{"formula": "bare TiN(100) surface", "case": "Ti atom (bonded to 4 F, and to N of the surface) of intact adsorbed TiF4, 0.86 nm⁻² coverage", "xc": "r2SCAN+rVV10", "bond length Ti-F [Å]": 1.94, "bond length Ti-N (to the surface) [Å]": 1.88, "height above the adsorbate-free surface's top heavy atom [Å]": 1.9}